First-principles data

cubic Bi4Si3 (P-43m) | DFT-PBEsol (remark: without LO-TO splitting) | highest zone-center phonon: 325 cm⁻¹
orthorhombic Cu3Pt5 (Cmmm) | EAM (force field) (remark: without LO-TO splitting) | highest zone-center phonon: 221 cm⁻¹
Fe3Zn (R-3m) | PET-OMat-S (machine-learned potential) (remark: without LO-TO splitting) | highest zone-center phonon: 262 cm⁻¹
Ti8LiPdZn2 (I4/mmm) | PET-OMAD-S (machine-learned potential) (remark: without LO-TO splitting) | highest zone-center phonon: 429 cm⁻¹
monoclinic S2Y (C2/m) | r2SCAN+D3(BJ) (remark: without LO-TO splitting) | highest zone-center phonon: 523 cm⁻¹
tetragonal Al4Rh5Tl (P4/mmm) | DFT-PBEsol (remark: without LO-TO splitting) | highest zone-center phonon: 402 cm⁻¹
tetragonal CdLa5S8 (I-4) | PET-OMat-S (machine-learned potential) (remark: without LO-TO splitting) | highest zone-center phonon: 272 cm⁻¹
monoclinic Co2Sc4Sn5 (C2/m) | MACE-MPA-0 (machine-learned potential) (remark: without LO-TO splitting) | highest zone-center phonon: 245 cm⁻¹
triclinic H12NiTa2 (P-1) | rVV10 (remark: without LO-TO splitting) | highest zone-center phonon: 1778 cm⁻¹
rhombohedral ClLi4N (R-3m), (10-10) biaxial strain, ε = +3% | DFT-PBEsol (remark: without LO-TO splitting) | highest zone-center phonon: 595 cm⁻¹
orthorhombic Hf2P3 (Cmcm) | PET-OMat-S (machine-learned potential) (remark: without LO-TO splitting) | highest zone-center phonon: 435 cm⁻¹
hexagonal Al3CNb5 (P6_3/mcm) | PET-OMAD-S (machine-learned potential) (remark: without LO-TO splitting) | highest zone-center phonon: 662 cm⁻¹